First-principles data

When the band of the symmetric Ru-C stretch of CH bonded to two C and Ru (one mode per cell) at the reacting site after the step RuCp2 → C10H9Ru* + H* (RuCp2 dissociates at a C-H bond of a ring) on Ru(0001) + 1/4 ML O (hcp hollows, 2×2) (1.0 nm² cell) is calculated with rev-vdW-DF2 (remark: such values missed their lab check in r2SCAN+rVV10; the product may have lower forms), the harmonic wavenumber is 336 1/cm.

We ran DFT (PBEsol) on a SrTiO$_{3}$-based perovskite alloy with 2 Nd on the Sr sublattice and 2 Al on the Ti sublattice per 8 formula units (one quasi-random cell, stress-free) (remark: not checked against measurements) and found that its relative energy ΔE referenced to 0.75 perovskite SrTiO$_{3}$ and 0.25 perovskite NdAlO$_{3}$ is 54.3 meV per formula unit.